rVV10 run on InGa2Te3 (Cm) finished: cell volume per atom = 33.1 Å3/atom
r2SCAN run on Ag2 Se8 Sn3 (C2/m) finished: closest atom–atom distance = 2.637 angstrom